Computed values

zinc-blende BeSe, applied [001]–[110] shear of +1.12%; HSE06+BSE; refractive index at 589 nm including excitonic effects: 2.637
ScInAlN3 (space group No. 156); HSE06+BSE; refractive index at 589 nm including excitonic effects: 2.794
rutile GeO2 (space group No. 136), +2% strain along [001], no Poisson relaxation; G0W0+BSE; refractive index at 589 nm including excitonic effects: 1.965 [measured: unstrained GeO2 (tetragonal, rutile, P42/mnm): refractive index = 2.05]
Sr2Ga2Al2TeS7 (space group No. 8), [100] axis strained uniaxially by +2.4%; HSE06+BSE; refractive index at 589 nm including excitonic effects: 2.513
Zn2ZrO4 (space group No. 12); HSE06+BSE; refractive index at 589 nm including excitonic effects: 2.044
Li2PbGeS4 (space group No. 121); HSE06+BSE; refractive index at 589 nm including excitonic effects: 3.121
Al2O3 (space group No. 194), in the unit cell of Ga2O3; HSE06+BSE; refractive index at 589 nm including excitonic effects: 1.789 [measured: unstrained Al2O3 (phase not stated): refractive index = 1.76 (at 500 nm, bulk)]
6H-PbI2 (space group P3m1); G0W0+BSE; refractive index at 589 nm including excitonic effects: 2.872 [measured: PbI2 (P-3m1): refractive index = 2.7]